Simulation summary

| Formula | Space group | System | Theory | Local p-channel spin population (PAW-sphere projection) [electrons] |
|---|---|---|---|---|
| monoclinic HfO₂ | P2₁/c | technetium substituting for hafnium, charge -2, spin 1/2, about C1 symmetry, nucleus: O with 3 Hf at 2.08 to 2.23 Å and 1 Tc at 2.27 Å, 2.27 Å from the atom with the most spin | hybrid DFT (HSE06) | 0.006 |